First-principles data

At the ωB97M-V//r2SCAN+rVV10 level, NH3 adsorbed on hydroxylated β-Ga2O3(010) with 5.8 terminal OH and 5.8 bridging OH per nm² (molecular adsorption, coverage 0.73 nm⁻²) (remark: not checked against measurements) shows a ΔE_ads (negative means binding) of -1.14 eV.
According to r2SCAN, an O atom (bonded to 1 In, 1 Ga and 2 Zn; to 1 In, 1 Ga and 1 Zn without the defect; 3.95 Å from the defect) at an O vacancy holding one H (charge +1; as H on metal; the missing O was bonded to 2 In and 2 Zn; nearest metals In at 1.9 Å, Zn at 2.5 Å, In at 2.6 Å, Zn at 3.0 Å and Zn at 3.4 Å) in amorphous InGaZnO_x (In/Ga/Zn molar ratio 1/1/2) (remark: not checked against measurements; a learned potential made the glass; without the cell's charged background, about 0.2 eV higher per unit of positive charge; with the core hole its sign may differ) has an initial-state O 1s binding energy relative to the average for oxygen in the defect-free film of 0.12 eV and an initial-state oxygen 1s core-electron binding energy minus that of the same atom without the defect of 0.31 eV.